Computed values

scheelite ZrGeO₄, substrate: sapphire(1-102); r2SCAN; strain at the best simple match to sapphire(1−102) 3.2 %